Calculated properties

[LDA] Zr2MoPd (Fm-3m): mean atomic volume = 17 A^3/atom